Simulation summary

Compound, Symmetry, Case, Functional, Remark, Result
interstitial H in amorphous Ga-Zn oxide (Ga:Zn = 5:1), -, 174-atom sample no. 7, HISS + transition-state theory with r2SCAN prefactors, "a learned potential made the glass; the activation energy is too high, to judge by measurements", "activation energy of the defect diffusion coefficient, charge +1, 100–400 °C 1.36 eV; log10 of the diffusion prefactor in cm²/s (charge +1, 100 to 400 °C) -1.2"
an isolated pair of neutral Cl and Sc atoms, -, "lowest electronic state found, spin-unrestricted", scalar-relativistic LDA, unlike r2SCAN's, difference between the numbers of majority- and minority-spin electrons at 1 Å 2; difference between the numbers of majority- and minority-spin electrons at 1.2 Å 0.00; difference between the numbers of majority- and minority-spin electrons at 2 Å 0.00
V_O near the a-Al2O3/a-InGaZn4O7 interface, -, "1.0 Å into the amorphous InGaZn4O7 from interface 1, at a site bonded to 1 Al + 2 Ga + 1 Zn, Fermi level at the VBM of amorphous InGaZn4O7, against O2 molecules", DFT-r2SCAN, one site in one model; not converged with the cell's size; not checked against measurements, formation energy (q = +1) 3.50 eV; formation energy (q = 0) 4.62 eV
non-crystalline In-Zn oxide of metal composition In:Zn = 5:1, -, "O atom (bonded to 5 In at 2.18 to 2.58 Å), defect-free, quenched sample 1", LAK on r2SCAN geometries, such values missed their lab check; a learned potential made the glass, C_Q (e²qQ/h) of ¹⁷O -1.69 MHz
gas-phase electron-impact dissociative ionization InF3(CO) + e⁻ → F⁺ + InF2(CO) + 2e⁻, -, -, r2SCAN-D4//ωB97X-D3(BJ), not checked against measurements, reaction threshold energy from thermochemistry at 0 K 22.06 eV
gas-phase reaction Zr(N(CH3)2)4 + cyclo[OSiH2OSiH2] → Zr(OSiH2OSiH2N(CH3)2)(N(CH3)2)3, -, second reactant: a molecular model of a siloxane ring of two Si; surface modeled: silica, ωB97X-D3(BJ), "the new group bends back onto the metal, which a surface may not allow", Hirshfeld charge on Zr in the product 0.66 e; q(Si) at the reaction center of the product molecule (Hirshfeld) 0.44 e
clean monoclinic ZrO2(-111) surface, -, "ligand transfer O* + Hhfac → O-H* + hfac*, which hands hfac to a top Zr atom (originally bonded to 6 O), 1.33 nm² cell", rev-vdW-DF2//r2SCAN+rVV10, not checked against measurements, "energy of the product relative to the separated reactants -2.03 eV; reaction energy (from the separated reactants to the product, in the surface's lowest form found) -2.51 eV"
perovskite SrTiO3 with 1 Ti replaced by Hf in a supercell of 8 formula units, -, stress-free, HSE06 on r2SCAN+rVV10 geometries, not checked against measurements, ΔE vs. 0.875 SrTiO3 (perovskite) + 0.125 SrHfO3 (perovskite) 36.7 meV per formula unit
Ni2GeP, Pbcm, "r2SCAN structure, axes c < b < a", HSE06 + Boltzmann transport with a constant relaxation time, the same calculation in r2SCAN missed its lab check on Hall coefficients for a constant mean free path, "weak-field ordinary Hall coefficient at 295 K with the magnetic field along the a axis 0.651 ×10⁻¹⁰ m³/C; low-field ordinary Hall constant at 295 K for a field applied along the b direction (positive if hole-like) 0.278 ×10⁻¹⁰ m³/C; RH (ordinary, B → 0, B ∥ c, T = 295 K, negative if electron-like) -0.801 ×10⁻¹⁰ m³/C; low-field ordinary Hall constant at 295 K, averaged over field directions (positive if hole-like) 0.043 ×10⁻¹⁰ m³/C"
titanium disilicide, Fddd, "iron substituting for silicon (Fe_{Si}), rich limits set by the pure elements or spontaneous vacancies, ignoring other compounds", RPBE on r2SCAN geometries, not checked against measurements, heat of solution of bulk iron at the Ti-rich limit 0.58 eV; heat of solution of bulk iron at the Si-rich limit 1.36 eV
bare amorphous InGaZnO4, -, "C atom (bonded to 2 H, C and In, and to Zn of the surface) of intact adsorbed InEt3, coverage 0.86 per nm²", r2SCAN on r2SCAN+rVV10 geometries, "one small patch, and a learned potential made the glass; at best metastable, as a reacted form is lower", "ground-state partial charge on C from Bader analysis -0.36 e; Bader atomic charge q(C) in the core-hole final state, hole charge counted -1.20 e; ΔN_Bader of the adsorbate (core-hole state minus ground state, overestimates charge transfer) 0.21"
interstitial H2 in amorphous Ga-Zn-O (Ga:Zn = 1:5), -, -, HISS, a learned potential made the glass; not checked against measurements, standard deviation over void-adjacent sites of the lowest single-step barrier for H2 dissociation into a metal-bound H and a hydroxyl in charge state 0 0.25 eV; standard deviation of the lowest single-hop H2 migration barrier over void-adjacent sites in charge state 0 0.32 eV
adsorbed GaCl3 on bare Ir(111), -, "coverage 0.98 per nm², intact", rev-vdW-DF2, "at best metastable, as a reacted form is lower in r2SCAN+rVV10", closest bonding distance of adsorbate Ga to surface Ir 2.42 Å
ZnCl2 on Ni(111), -, -, detailed balance with unit sticking on r2SCAN+rVV10//rev-vdW-DF2, "the same calculation in rev-vdW-DF2 missed its lab check on binding energies; some starts fell apart, so it may be short-lived", log10 of the thermal desorption rate constant k_des in s⁻¹ at 200 °C -6.0; log10 of the thermal desorption rate constant k_des in s⁻¹ at 300 °C -2.3; log10 of the thermal desorption rate constant k_des in s⁻¹ at 400 °C 0.2
clean Si(100)-p(2×2) with buckled dimers, -, "Si atom (bonded to H and 3 N) of intact adsorbed SiH(NMe2)3, coverage 0.85 per nm²", r2SCAN ΔSCF on r2SCAN+rVV10 geometries, "its lab check passed, but had no case like this; at best metastable, as a reacted form is lower", "binding energy Eb of the silicon 2p3/2 level with respect to the vacuum level of the surface without adsorbates (calibrated to one measured line) 108.05 eV; ΔEB(Si 2p3/2) relative to the substrate line 3.81 eV; Si 2p3/2 core-level shift excluding final-state screening, relative to the same line of the substrate 2.58 eV; Si 2p3/2 final-state shift vs. the substrate line 1.23 eV"
gas-phase dissociative ionization e⁻ + Te(tBu)F → Te(tBu) + F⁺ + 2 e⁻, -, -, CCSD(T)//ωB97X-D3(BJ), not checked against measurements, reaction threshold energy from thermochemistry at 0 K 20.97 eV
gaseous WOCl4(OH2), -, -, PBE0-D3(BJ), -, "dipole moment μ 3.59 D; HOMO energy, E_HOMO -8.70 eV; calculated energy difference between the LUMO and the HOMO 4.11 eV; zero-point vibrational energy 89.1 kJ/mol; standard entropy S° at 298 K 446 J/(mol K); wavenumber of the strongest IR-active mode in the harmonic approximation 370 cm⁻¹"
C at the Σ9 (221)[1-10] symmetric tilt boundary in face-centred cubic Rh, -, 1.15 solute atoms per nm², RPBE, the same calculation in r2SCAN missed its lab check, "minimum segregation energy over all sites, relative to the most stable bulk Rh site (negative if bound) -0.50 eV"
scandium-doped wurtzite GaN (25% of cation sites), -, "(0001) film at -2% biaxial strain, one quasi-random Ga36Sc12N48 cell, single domain", DFT (LDA), not checked against measurements, "e33 piezoelectric coefficient 1.01 C/m²; e31 piezoelectric coefficient -0.65 C/m²; e15 piezoelectric coefficient -0.41 C/m²; e31,f -1.08 C/m²"
single gas-phase pair of neutral I and Ta atoms, -, "lowest electronic state found, classical scattering by the repulsive part of the potential, by centre-of-mass energy", scalar-relativistic r2SCAN, not checked against measurements, momentum-transport cross section for collisions at 100 eV 5.85 Å²; momentum-transport cross section for collisions at 300 eV 3.73 Å²; momentum-transport cross section for collisions at 1000 eV 2.11 Å²; momentum-transport cross section for collisions at 3000 eV 1.19 Å²
perovskite SrTiO3 with 4 Ba for Sr in 8 formula units, -, "one quasi-random cell, (001) film clamped to the lattice of LaNiO3, space group P42mc, pseudocubic axes a ≤ b, single domain at 0 K and fixed strain", r2SCAN+rVV10 with PBEsol's Born charges and ε∞, "this method missed its lab check; functionals give different forms of the perovskite cell; for one orientation of the dopants; the cell is polar, so this may be a frozen ferroelectric's response; omits the quantum motion that keeps real SrTiO3 non-polar", out-of-plane dielectric constant between fields of ±1 MV/cm 19.2; induced OOP polarization at 1 MV/cm (dielectrically stiffer sense) 1.58 μC cm⁻²; energy stored per unit volume at a through-thickness field of 1 MV/cm of the stiffer polarity 0.79 J/cm³
amorphous In-Ga oxide (In:Ga = 1:2), -, "In atom (bonded to 5 O at 2.07 to 2.25 Å), defect-free, quenched sample 2", r2SCAN with semicore states, "such values missed their lab check, which had only other elements; a learned potential made the glass", nuclear quadrupole interaction constant C_Q(¹¹⁵In) -295 MHz
Ru(0001) with 4.0 F per nm² on its terrace, -, "etch step *RuO + *F → RuOF(g) (the Ru is an adatom, and takes F from the terrace), 1.01 nm² cell", r2SCAN+rVV10, a structure isn't fully relaxed, Ru-F separation at the saddle point (bond formed in the reaction) 2.75 Å; Ru–F separation at the saddle point (shortest of 3 bonds broken in the reaction) 2.05 Å; length of the longest of 3 scissile Ru-F bonds in the transition-state geometry 3.06 Å; lower bound on the magnitude of the transition-state imaginary frequency 157 cm⁻¹
molybdenum disilicide, I4/mmm, "random distribution of Mo on the Si sublattice, 12.2 per 100 lattice sites, or 18% of the Si sites, atoms at rest, averaged over directions", LDA + Kubo-Greenwood on PBEsol geometries, "not checked against measurements; the true value may be far higher, owing to localization; the host has few or slow carriers, so it may be off severalfold; run without spin, though such a defect may be magnetic; a cell changed shape, which a film might not allow", electrical resistivity in the T → 0 limit 313 μΩ-cm; residual electrical resistivity normalized by defect concentration 26 μΩ cm per % of sites